Calculated properties

Q: What does HSE06 give for Ba$_{2}$SnTe$_{3}$ (C2/c, #15) (at 4.5 GPa)?
A: The average volume per atom is 36.2 Å³ per atom.

Task: estimate the r²SCAN+rVV10 result for Zr$_{2}$Pt$_{2}$Se$_{5}$Te$_{3}$ (Pm, #6) (+1.6% uniaxial strain along [100], other dimensions held).
Answer: N(E) within ~0.4 eV of E$_{F}$ 0.226 states/eV per atom, energy relative to the unstrained structure 1.773 meV atom⁻¹ and σ (uniaxial, tension positive) 1.437 GPa